Simulation summary

Within HSE06 ΔSCF on r2SCAN geometries, an O atom (neighbours Zn at 1.96 Å (which has 4 O), Zn at 1.99 Å (4 O), In at 2.05 Å (5 O); 3.53 Å from the defect) at an O vacancy (charge 0; the missing O was bonded to 2 In and 1 Ga; nearest metals Ga at 1.5 Å, In at 1.8 Å, Zn at 3.2 Å, In at 3.3 Å and Zn at 3.4 Å) in amorphous In-Ga-Zn oxide (In:Ga:Zn = 5:1:6) (remark: not checked against measurements; a learned potential made the glass; includes a lasting rearrangement of the glass) is found to have an O 1s BE shift vs. mean O BE of the defect-free film of -0.41 eV. Within r2SCAN ΔSCF on HSE06 geometries, a Si atom (bonded to 4 N at 1.73 to 1.84 Å and 1 H at 1.77 Å; 1.0 Å into the amorphous Si3N4 from the interface) in a stack of Si3N4 on GaN(1-100) (remark: atoms' shifts narrowly missed their lab check; one small model of the interface; the frozen core made Si's shifts 12% too large in test molecules) is found to have a Si 2p core-electron binding energy shift (ΔCEBE), with the a-Si3N4 interior average set to zero of -0.27 eV. A neutral Ti monovacancy in orthorhombic TiSi [Pnma] (with pure titanium as the reservoir for the removed atom) was studied in PBEsol on rescaled r2SCAN geometries (remark: not checked against measurements), where its E_f equals 3.43 eV. The reaction Si-H + H2O → Si-OH + H2 of one molecule with one Si-H bond in amorphous hydrogenated silicon-rich nitride (SiN:H) with 13 atomic percent hydrogen (simulation cell Si52N56H16) (at one 1.49 Å bond picked for a low transition state, with the attacked Si bonded to 1 H, 2 N and 1 Si, and the leaving H to 1 Si) was studied in PBE0-D3(BJ) on r2SCAN+rVV10 geometries (remark: the same calculation in r2SCAN+rVV10 missed its lab check on reaction energies; the glass is a bond-switching model), where its ΔEr (free gas + empty glass → reacted glass + free gaseous byproduct, < 0 if favorable) equals -1.06 eV.